{"compound": "a-SiO2 (4.1 Si-CH3/nm²)", "system": "etch step (*O)2Si(CH3)2 + H2O(g) → (*O)2Si(CH3)(OH) + CH4(g) (H2O replacing CH3), 1.45 nm² slab cell, reaction at the Si with starting bonds of 1.64 and 1.65 Å to O and 1.84 and 1.85 Å to C, of which the 1.85 Å one is cleaved", "method": "r²SCAN+rVV10", "remark": "not checked against measurements; one patch of a glass that a learned potential made; one site of one small amorphous model", "energy of adsorption before reaction (negative = favourable) [eV]": -0.37, "energy of reaction for the most favourable site examined, with reactants and products at infinite separation [eV]": -1.90}
{"compound": "(2×1)-reconstructed Si(100) carrying one H on every dimer atom", "system": "etch step (*Si)2(*SiH)SiH + HCl(g) → (*Si)2SiHCl + *SiH2 (HCl breaking the Si-Si dimer bond), in-plane supercell area: 1.18 nm2", "method": "ωB97M-V//r²SCAN+rVV10 with a CCSD(T) cluster correction", "remark": "not checked against measurements", "adsorption energy of the reactant in the initial state, negative when bound [eV]": -0.14, "ΔE_rxn (separated reactants → product) [eV]": -0.94}